When Si4C3Ge [I-42m] (at 2.5 GPa) is calculated with PBEsol (remark: without LO-TO splitting), the highest zone-center phonon frequency is 753 cm-1.
We ran r2SCAN on epsilon-Cu3Sn [Pmmn] (+1.5% shear strain between [010] and [100]) (remark: without LO-TO splitting) and found that its highest zone-center phonon frequency is 220 cm-1.
We ran PET-OMat-S (machine-learned potential) on Cu3AsS4 [P-43m] (+2% uniaxial strain along [110]) (remark: without LO-TO splitting) and found that its highest zone-center phonon frequency is 310 cm-1.
When Ba2ScSnO6 [Fm-3m] is calculated with r2SCAN (remark: without LO-TO splitting), the highest zone-center phonon frequency is 719 cm-1.